Calculated properties

hexagonal HfYB4 in P6/mmm, No. 191, superlattice, 1/1 stacking by DFT (PBEsol) (remark: doubtful: two programs disagree under PBEsol) → phonon resistivity ρph parallel to c at T = 300 K 9.905 uOhm cm
hexagonal Ag2CdPt in P-6m2, No. 187 by DFT (r2SCAN) → phonon resistivity ρph parallel to c at T = 300 K 8.562 uOhm cm, 300 K electron mean free path 20.60 nm
tetragonal CuMgBa in P4/nmm, No. 129 by DFT (r2SCAN) (remark: doubtful) → phonon resistivity ρph parallel to c at T = 300 K 51.13 uOhm cm
Ba2CuZnGa2 in P-6m2 by DFT (r2SCAN) (remark: doubtful) → phonon resistivity ρph parallel to c at T = 300 K 245.8 uOhm cm
tetragonal GaPd2Y3 in P4/mmm, No. 123 by DFT (r2SCAN) (remark: doubtful) → phonon resistivity ρph parallel to c at T = 300 K 32.02 uOhm cm
hexagonal ScYCTe in P-6m2, No. 187, lattice parameters set to YScCSe values by DFT (PBEsol) (remark: doubtful) → phonon resistivity ρph parallel to c at T = 300 K 92.61 uOhm cm
trigonal Zn2Au2MgBa in P-3m1, No. 164 by DFT (PBEsol) (remark: doubtful) → phonon resistivity ρph parallel to c at T = 300 K 75.24 uOhm cm
trigonal ZnPt2Mg3Si2 in P3m1, No. 156 by DFT (r2SCAN) (remark: doubtful) → phonon resistivity ρph parallel to c at T = 300 K 111.0 uOhm cm
hexagonal VW4NbC6 in P-6m2, No. 187 by DFT (PBEsol) (remark: doubtful) → phonon resistivity ρph parallel to c at T = 300 K 101.3 uOhm cm, electron-phonon coupling parameter 0.405
tetragonal CuLa2O2 in I4/mmm, No. 139, lattice parameters set to La2ZnO2 values by DFT (r2SCAN) → phonon resistivity ρph parallel to c at T = 300 K 2908 uOhm cm, electron-phonon coupling parameter 0.579
hexagonal Zr2Hf in P-6m2, No. 187 by DFT (r2SCAN) (remark: doubtful: two programs disagree under PBEsol) → phonon resistivity ρph parallel to c at T = 300 K 49.54 uOhm cm, electron-phonon coupling parameter 0.600
Hf4Al3 in P6/mmm by DFT (PBEsol) (remark: doubtful: two programs disagree under PBEsol) → phonon resistivity ρph parallel to c at T = 300 K 14.13 uOhm cm, electron-phonon coupling parameter 0.238
hexagonal CuNiSr2Sb2 in P-6m2, No. 187 by DFT (PBEsol) (remark: doubtful) → phonon resistivity ρph parallel to c at T = 300 K 394.0 uOhm cm
tetragonal palladium silicide in P4/nmm, No. 129 by DFT (r2SCAN) → phonon resistivity ρph parallel to c at T = 300 K 22.05 uOhm cm, electron-phonon coupling parameter 0.226, 300 K electron mean free path 15.95 nm [expt.: Pd2Si (P-62m): resistivity = 13.73 μΩ cm (single crystal, along c, 293 K)]
hexagonal Ti2Hf in P-6m2, No. 187 by DFT (PBEsol) (remark: doubtful: two programs disagree under PBEsol) → phonon resistivity ρph parallel to c at T = 300 K 50.85 uOhm cm
hexagonal Sc4N2SbTe in P-6m2, No. 187 by DFT (PBEsol) (remark: doubtful) → phonon resistivity ρph parallel to c at T = 300 K 102.1 uOhm cm
hexagonal AlMgB4 in P6/mmm, No. 191, superlattice, 2/2 stacking by DFT (r2SCAN) (remark: doubtful) → phonon resistivity ρph parallel to c at T = 300 K 5.700 uOhm cm
hexagonal W3Nb2C2N3 in P-6m2, No. 187 by DFT (r2SCAN) (remark: doubtful) → phonon resistivity ρph parallel to c at T = 300 K 259.5 uOhm cm
hexagonal Al2ZnCuBa2 in P-6m2, No. 187 by DFT (r2SCAN) (remark: doubtful) → phonon resistivity ρph parallel to c at T = 300 K 316.4 uOhm cm
hexagonal ZnCuBa2Ge2 in P-6m2, No. 187, lattice parameters set to Ba2CuZnSn2 values by DFT (PBEsol) (remark: doubtful) → phonon resistivity ρph parallel to c at T = 300 K 2618 uOhm cm
hexagonal ScHfB4 in P6/mmm, No. 191, superlattice, 1/1 stacking by DFT (PBEsol) (remark: doubtful: two programs disagree under PBEsol) → phonon resistivity ρph parallel to c at T = 300 K 7.581 uOhm cm
tetragonal Al7AuBa2 in P-4m2, No. 115 by DFT (r2SCAN) → phonon resistivity ρph parallel to c at T = 300 K 124.6 uOhm cm, electron-phonon coupling parameter 0.642, 300 K electron mean free path 4.129 nm
tetragonal AgBa2O4 in I4/mmm, No. 139 by DFT (r2SCAN) (remark: doubtful) → phonon resistivity ρph parallel to c at T = 300 K 8041 uOhm cm
tetragonal platinum monoboride in P4/nmm, No. 129 by DFT (r2SCAN) → phonon resistivity ρph parallel to c at T = 300 K 30.56 uOhm cm, electron-phonon coupling parameter 0.798